Computed values

DFT (LDA) run on SnPbSi (C2/m) finished: lowest Γ-point phonon frequency excluding acoustic modes (imaginary reported as negative) = 14.74 cm^-1
DFT-r2SCAN run on wurtzite boron phosphide, +1% (0001) biaxial strain, out-of-plane dimension fixed finished: lowest Γ-point phonon frequency excluding acoustic modes (imaginary reported as negative) = 223.4 cm^-1
MACE-MPA-0 (machine-learned potential) run on Mg4TiSnO8 (F-43m) finished: lowest Γ-point phonon frequency excluding acoustic modes (imaginary reported as negative) = 149.2 cm^-1
GFN1-xTB (tight binding) run on niobium disulfide, atomically thin sheet finished: lowest Γ-point phonon frequency excluding acoustic modes (imaginary reported as negative) = 187.3 cm^-1
MACE-MPA-0 (machine-learned potential) run on PbAl2TiO6 (P4/mmm) finished: lowest Γ-point phonon frequency excluding acoustic modes (imaginary reported as negative) = -334.3 cm^-1
PET-OMat-S (machine-learned potential) run on Si5C4Ge (Cm) finished: lowest Γ-point phonon frequency excluding acoustic modes (imaginary reported as negative) = 160.5 cm^-1
PET-OMat-S (machine-learned potential) run on Cd2Zn2TeSe3 (Fmm2) finished: lowest Γ-point phonon frequency excluding acoustic modes (imaginary reported as negative) = 49.91 cm^-1
DFT-PBEsol run on MgZn2O3 (P3m1) finished: lowest Γ-point phonon frequency excluding acoustic modes (imaginary reported as negative) = 55.79 cm^-1